Calculated properties

compound; symmetry; case; functional; calculated band gap Eg [eV]
ScB₂N₃; P3m1; lattice parameters set to AlB₂N₃ values; GGA-PBEsol; 1.40